## IrLa2Zn2 (C2/m, monoclinic)
r²SCAN results
volume: 25 A^3/atom

## B12H12La (P31c, trigonal)
r²SCAN results
volume: 10 A^3/atom

## Br6LiRbRe (P-31c, trigonal)
r²SCAN+rVV10 results
volume: 33 A^3/atom

## CoIrLa6Rh2 (R3, rhombohedral)
r²SCAN results
volume: 29 A^3/atom

## HfSnF6 (P2/c)
r²SCAN+rVV10 results
volume: 13 A^3/atom

## Sc2AsP (R-3m)
r²SCAN results
volume: 20 A^3/atom

## SmCuSn (P63/mmc)
r²SCAN results
volume: 23 A^3/atom

## AlAu2Ba (Pnma, orthorhombic)
r²SCAN results
volume: 25 A^3/atom

## K2SrPaTe4 (P2/m)
r²SCAN+rVV10 results
volume: 38 A^3/atom

## CeK3Te8U3 (R-3m, rhombohedral)
r²SCAN+rVV10 results
volume: 39 A^3/atom

## As2GeS3Sc6 (C2/m, monoclinic)
r²SCAN results
volume: 19 A^3/atom

## Cr5Ti4V3 (Amm2, orthorhombic)
r²SCAN results
volume: 14 A^3/atom